When Sr2MgIr2 in C2/c is calculated with r2SCAN, the theoretical electronic band gap Eg with SOC included is 0.00 eV.
When MgAgAu4Zn2 in R-3m, #166 is calculated with r2SCAN, the theoretical electronic band gap Eg with SOC included is 0.00 eV.
When Ag3SbSe4 in I-42m, #121 is calculated with r²SCAN+rVV10, the theoretical electronic band gap Eg with SOC included is 0.00 eV.
When SrW8O24 in I-42m, #121 is calculated with r²SCAN+U, the theoretical electronic band gap Eg with SOC included is 0.00 eV.
We ran r²SCAN+rVV10 on Na4Y3SbTe8 in R-3m, #166 and found that its theoretical electronic band gap Eg with SOC included is 1.38 eV.
When BiMn2PtO8 in Cmmm, #65 is calculated with r²SCAN+U, the theoretical electronic band gap Eg with SOC included is 0.00 eV.
We ran r²SCAN+rVV10 on MnSn3Te4 in Cmmm, #65 and found that its theoretical electronic band gap Eg with SOC included is 0.00 eV.
When NiGaTe in R-3m, #166 is calculated with HSE06, the theoretical electronic band gap Eg with SOC included is 0.00 eV.